Simulation summary

With DFT (r2SCAN), we obtain for Au6GaGe2 [C2/m] a reflectivity at 450 nm of 66 %, a reflectivity at 550 nm of 73 %, a reflectivity at 633 nm of 75 % and a reflectivity at 650 nm of 76 %. Calculations on Li2MgSbS4 [Imma] with DFT (r2SCAN) yield a reflectivity at 450 nm of 25 %, a reflectivity at 550 nm of 23 %, a reflectivity at 633 nm of 21 % and a reflectivity at 650 nm of 21 %. Calculations on Nb3Cu2N [P4132] with DFT (r2SCAN) yield a reflectivity at 450 nm of 56 %, a reflectivity at 550 nm of 53 %, a reflectivity at 633 nm of 56 % and a reflectivity at 650 nm of 55 %. With DFT (r2SCAN), we obtain for Fe2Co4Zn2C [I4/mmm] a reflectivity at 450 nm of 46 %, a reflectivity at 550 nm of 52 %, a reflectivity at 633 nm of 56 % and a reflectivity at 650 nm of 57 %.